| compound | symmetry | system | theory | result |
|---|---|---|---|---|
| K2SnSe3 | P-1 | -1.5% biaxial strain in the (001) plane | r2SCAN | strain-induced change in total energy 1.178 meV per atom; average in-plane stress (tensile positive) -0.371 GPa |
| zinc blende BeS | No. 216 | +1% biaxial strain in the (111) plane | r2SCAN | strain-induced change in total energy 1.997 meV per atom; average in-plane stress (tensile positive) 2.287 GPa |
| stannite Cu2HgSnSe4 | - | +1.5% uniaxial strain along [110], other dimensions held | r2SCAN | strain-induced change in total energy 1.626 meV per atom; axial stress under uniaxial loading (tensile positive) 1.399 GPa |
| CsAgMgTe2 | I-4m2 | +1.5% uniaxial strain along [100] | PET-OMat-S (machine-learned potential) | strain-induced change in total energy 0.921 meV per atom; axial stress under uniaxial loading (tensile positive) 0.574 GPa |